DFT results

tetragonal Ta₃Nb₂ in I4/mmm, #139 | r²SCAN | EFG tensor eigenvalue Vzz for Nb: -0.28 ×10²¹ V/m² | electric field gradient asymmetry η at the niobium nucleus: 0.00 | Nb quadrupolar coupling constant CQ (absolute value): 2.13 MHz | highest zero-field quadrupole resonance frequency of the Nb nuclei: 0.355 MHz
CeAg2Br8 in C2/m | r2SCAN+rVV10 | shortest Br–Br bond length: 2.35 Å | minimum Ag–Br interatomic distance: 2.61 Å | minimum Ce–Br interatomic distance: 2.79 Å
orthorhombic BaSbO(BO₃) in Pnma, #62 | r²SCAN | me* along c: 0.72 m_0 | me*[010]: 0.86 m_0 | effective electron mass in the a direction: 1.9 m_0
tetragonal Ag₂S in P4/nmm, #129 | r²SCAN | hole eff. mass (ab plane): 0.46 m_0 | mh* (∥ c): 0.62 m_0 [measured: Ag2S (α, acanthite, P21/c): hole mass = 1.096 m_e (polycrystal); Ag2S (β): hole mass = 0.23 m_e]
triclinic C₄H₁₂O₁₀Sr in P1̄, #2 | r2SCAN+rVV10 | ratio of bulk to shear moduli (K/G): 3.21 | longitudinal sound velocity: 4.61 km/s | transverse sound velocity: 2.16 km/s | mean sound velocity vm: 2.43 km/s | TD: 348 K | κ_min: 1.1 W/mK
orthorhombic Sc₃MnC₄ in Immm, #71 | r²SCAN | number of 3d electrons per scandium atom in filled states: 1.8 | Sc 3d-band center vs. EF (occupied states): -2.85 eV | number of 3d electrons per manganese atom in filled states: 5.6 | Mn 3d-band center vs. EF (occupied states): -2.63 eV | number of 2p electrons per carbon atom in filled states: 3.4 | C 2p-band center vs. EF (occupied states): -4.25 eV
monoclinic BaZn₂(AsO₄)₂ in P2₁/c, #14 | r2SCAN + SOC | VB spin splitting: 0.00 meV | valence-band spin-splitting strength αv: 0.00 eV Å | spin splitting ΔCB: 0.00 meV | spin-splitting parameter α of the conduction band: 0.00 eV Å
VCo6Si in P4/mmm | r²SCAN | CIELAB lightness L*: 84 | CIELAB a*: -2 | CIE b*: 5 | CIELAB chroma C*: 5